Calculated properties

HSE06 run on Pt₄Al₃GaGe₄ (space group P4̄3m) finished: energy relative to the composition-weighted average of PtAlGe and PtGaGe in their F4̄3m forms = -0.328 meV/atom